{"formula": "reaction Al(CH3CH(CH2)CH3)3Cl* + Ni(tmeda)Cl* → Ni(CH3CH(CH2)CH3)(tmeda)Cl* + Al(CH3CH(CH2)CH3)2Cl* on Al-terminated NiAl(100)", "case": "tmeda: tetramethylethylenediamine", "xc": "r²SCAN+rVV10//rev-vdW-DF2", "remark": "this method puts whole depositions too far uphill", "surface reaction energy ΔE, each adsorbate in its own cell [eV]": 2.29}
{"formula": "the reaction CHCHCH* → C2H2* + CH* on Co(0001)", "xc": "rev-vdW-DF2", "remark": "not checked against measurements", "surface reaction energy ΔE, each adsorbate in its own cell [eV]": -0.31}